Q: What does optPBE-vdW give for Nb3Cr5C4 in P4mm (spins ferromagnetic) (remark: doubtful: it includes the strain energy of another functional's geometry)?
A: The enthalpy of formation is -0.28 eV atom⁻¹.

Task: estimate the HSE result for BaSrLaTaO6 in Cm (+1.5% uniaxial strain along [001]).
Answer: calculated bandgap 5.17 eV

Task: estimate the GGA-PBEsol result for InGaBi2 in C2/m.
Answer: N(E) within ~0.2 eV of EF 0.475 states/eV per atom

Q: What does GGA-PBEsol give for Ag2MnSeO6 in R3 (on the lattice of Ag2MnTeO6) (remark: doubtful: two programs disagree under PBEsol)?
A: The calculated bandgap is 0.00 eV.